r2SCAN predicts that LaY$_2$Pt in Cmcm, #63 has a formation energy per atom of -0.69 eV per atom.